Computed values

With SCAN, we obtain for Mo2GaSi (P63/mmc) an average DOS within approximately ±0.2 eV of the Fermi level of 0.495 states/eV per atom.
Calculations on Co4 Ni1 (No. 71) (-0.8% equibiaxial strain in (100)) with BEEF-vdW yield an average DOS within approximately ±0.2 eV of the Fermi level of 1.148 states/eV per atom, a near-E_F spin polarization of -75.57 %, a largest on-site spin moment of 1.711 μB, an elastic strain energy of 1.766 meV per atom and an avg. in-plane stress (+ = tension) of -3.178 GPa.
Calculations on Ba1 In4 Ir1 Rh2 (No. 166) with LDA yield an average DOS within approximately ±0.2 eV of the Fermi level of 0.533 states/eV per atom.
With r²SCAN+D3(BJ), we obtain for ZnGa3 (P4/mmm) an average DOS within approximately ±0.2 eV of the Fermi level of 0.368 states/eV per atom and a ⟨v_F⟩ of 12.77 10⁵ m/s.
With HSE06, we obtain for Ta8Sb (I4/mmm) an average DOS within approximately ±0.2 eV of the Fermi level of 0.714 states/eV per atom.
Calculations on rock-salt CdTe (-1.5% equibiaxial strain in (110)) with LDA yield an average DOS within approximately ±0.2 eV of the Fermi level of 0.491 states/eV per atom and a ⟨v_F⟩ of 5.784 10⁵ m/s.
With rev-vdW-DF2, we obtain for In1 V1 W1 (No. 156) (in the unit cell of VWAl) an average DOS within approximately ±0.2 eV of the Fermi level of 0.276 states/eV per atom and a ⟨v_F⟩ of 4.983 10⁵ m/s.
With HSE06, we obtain for hexagonal HfB₂ an average DOS within approximately ±0.2 eV of the Fermi level of 0.086 states/eV per atom.
Calculations on Co3 Mo1 (No. 187) with MVS yield an average DOS within approximately ±0.2 eV of the Fermi level of 0.967 states/eV per atom, a ⟨v_F⟩ of 3.322 10⁵ m/s, a near-E_F spin polarization of -46.35 % and a largest on-site spin moment of 1.898 μB.
Calculations on Au2 Bi2 In3 (No. 42) with r2SCAN yield an average DOS within approximately ±0.2 eV of the Fermi level of 0.418 states/eV per atom.
With AM05, we obtain for TiNb3C2P2 (P3m1) an average DOS within approximately ±0.2 eV of the Fermi level of 0.274 states/eV per atom.
Calculations on Cd1 Na6 Sn2 (No. 12) (-3% equibiaxial strain in (100)) with PBEsol yield an average DOS within approximately ±0.2 eV of the Fermi level of 0.175 states/eV per atom, an elastic strain energy of 6.992 meV per atom and an avg. in-plane stress (+ = tension) of -1.165 GPa.
Calculations on Co3 Fe1 Ge1 (No. 63) (external pressure of 2 GPa) with vdW-DF2 yield an average DOS within approximately ±0.2 eV of the Fermi level of 0.772 states/eV per atom, a near-E_F spin polarization of -38.28 % and a largest on-site spin moment of 2.622 μB.
Calculations on Cu3 Pt2 (No. 139) with r2SCAN yield an average DOS within approximately ±0.2 eV of the Fermi level of 0.461 states/eV per atom, a modulus of rigidity (Hill average) of 61.03 GPa, an aggregate Young's modulus Y (VRH) of 166.3 GPa, an elastic modulus C11 of 299.9 GPa, an elastic modulus C12 of 143.0 GPa and an elastic modulus C13 of 189.2 GPa.
With HSE06, we obtain for As1 Co1 Zr1 (No. 129) an average DOS within approximately ±0.2 eV of the Fermi level of 0.308 states/eV per atom.
Calculations on Ca1 La1 S1 Se1 (No. 99) with r²SCAN+SOC yield an average DOS within approximately ±0.2 eV of the Fermi level of 0.302 states/eV per atom.
Calculations on Au2 Pd3 Ti1 (No. 65) with r2SCAN yield an average DOS within approximately ±0.2 eV of the Fermi level of 0.446 states/eV per atom.
With SCAN, we obtain for Nb1 O1 (No. 221) (+4.5% shear deformation between [001] and [110]) an average DOS within approximately ±0.2 eV of the Fermi level of 0.338 states/eV per atom, an elastic strain energy of 9.149 meV per atom and a τ of 5.298 GPa.
Calculations on Pd2 Ru1 Sc4 Zn1 (No. 166) with PBEsol yield an average DOS within approximately ±0.2 eV of the Fermi level of 0.565 states/eV per atom, a modulus of rigidity (Hill average) of 48.85 GPa, an aggregate Young's modulus Y (VRH) of 128.8 GPa, an elastic modulus C11 of 184.2 GPa, an elastic modulus C12 of 90.66 GPa and an elastic modulus C13 of 80.87 GPa.
Calculations on Cd3 Nb1 (No. 221) with LAK yield an average DOS within approximately ±0.2 eV of the Fermi level of 0.463 states/eV per atom and a ⟨v_F⟩ of 4.549 10⁵ m/s.
With PBEsol, we obtain for Ni3 Rh5 (No. 119) an average DOS within approximately ±0.2 eV of the Fermi level of 1.583 states/eV per atom, a near-E_F spin polarization of -3.57 % and a largest on-site spin moment of 0.655 μB.
Calculations on Ge1 Ni2 Si1 (No. 11) (+2% equibiaxial strain in (001)) with PBEsol yield an average DOS within approximately ±0.2 eV of the Fermi level of 0.264 states/eV per atom, an elastic strain energy of 8.278 meV per atom and an avg. in-plane stress (+ = tension) of 5.015 GPa.
Calculations on Cu8 V1 (No. 139) (+4.5% uniaxial deformation along [001]) with HSE06 (remark: not the ground state) yield an average DOS within approximately ±0.2 eV of the Fermi level of 0.255 states/eV per atom, a near-E_F spin polarization of 7.46 % and a largest on-site spin moment of 2.304 μB.
Calculations on Mg1 Mn1 Rh2 (No. 225) (in the unit cell of MgTaRh₂) with LDA (VWN) yield an average DOS within approximately ±0.2 eV of the Fermi level of 1.122 states/eV per atom, a ⟨v_F⟩ of 2.399 10⁵ m/s, a near-E_F spin polarization of 57.35 % and a largest on-site spin moment of 3.484 μB.